Formula; System; Method; Remark; Result
surface reaction SiH3Cl* → SiH2Cl* + H* over NiSi(111) (Ni/Si termination) at an iPr-amd coverage of 1.3 per nm²; 1.54 nm² cell, iPr-amd: N,N'-diisopropylacetamidinate; RPBE//rev-vdW-DF2; "an adsorbed state may be short-lived; getting through the layer probably has a higher barrier; no saddle, as the path falls straight to the products; the reactant is unbound in this method, so this means little"; top of the proposed energy profile, referenced to the adsorbed reactant 1.01 eV
reaction Co(tmeda)* → Co* + tmeda* on Si-terminated CoSi2(111) precovered with 2.7 Co per nm²; 1.12 nm² cell, tmeda: tetramethylethylenediamine; r²SCAN+rVV10//rev-vdW-DF2; "the same calculation in rev-vdW-DF2 missed its lab check on clean surfaces' barriers; may include the slab's own magnetism; the barrier may be far too high, as the path may not begin at the reactant's lowest pose; the barrier may be far too high, as the top wasn't joined to the reactant; no saddle, as the path falls straight to the products"; "top of the proposed energy profile, referenced to the adsorbed reactant 1.10 eV; highest energy on the proposed pathway, referenced to products adsorbed on separate slabs 1.08 eV"